compound; symmetry; functional; remark; directional harmonic mean hole mass ⟨1/mh*⟩⁻¹ [m_e]
Cd2MgS2Te; No. 119; r²SCAN+rVV10; doubtful; 0.554
GaAl6BN8; No. 216; WC; doubtful; 0.640